Calculated properties

Compound  Symmetry  Functional  Remark  Energy of mixing from Cs2UBr6 and Cs2UI6 in the Fm-3m structure [meV/atom]
Cs₂UI₄Br₂  No. 139  DFT-PBEsol  doubtful: the cell and its end members may not have kept one structure  0.213